crystal; symmetry; functional; net moment [μB/atom]
CsTaS4; Cm; DFT-HSE06; 0.00
Ge3 N5 Sc1; P6_3/m; DFT-r2SCAN; 0.00